DFT results

formula, space group, method, ΔEf [eV/atom]
Cu5Ga3Sc2, #166, r²SCAN, -0.35